According to r²SCAN+rVV10, (Nd, Al) co-substituted perovskite SrTiO3 (1 Nd on Sr sites and 1 Al on Ti sites per 8 formula units) (one quasirandom arrangement, vanishing stress tensor, sp. gr. P1) (remark: not checked against measurements) has a Nd-site ECoN of 10.4, a greatest distance of any Nd atom from its ideal site of 0.16 Å, an average Ti bond length of 1.948 Å, a shortest bond distance involving titanium of 1.903 Å, a Ti-site ECoN of 6 and a greatest distance of any Ti atom from its ideal site of 0.06 Å.
According to r²SCAN+rVV10, polar orthorhombic (Pca21) HfO2 with Nd on 6.25% of the cation sites and compensating vacancies on 1.56% of the O sites (lattice-matched to the polar phase's (001) plane under 0% biaxial strain, own minimum-energy orientation, cation disorder from a single Hf30Nd2O63 SQS) has an effective coordination of Nd atoms of 6.5, an average bond length of Nd of 2.344 Å, an effective coordination of Hf atoms of 6.6, an average bond length of Hf of 2.129 Å, an effective coordination of O atoms of 3.3 and an average bond length of O of 2.134 Å.